Calculated properties

Compound  Space group  Method  Total magnetic moment per atom [Bohr magnetons per atom]
Ag2Be17S18  P-4m2, No. 115  HSE06  0.00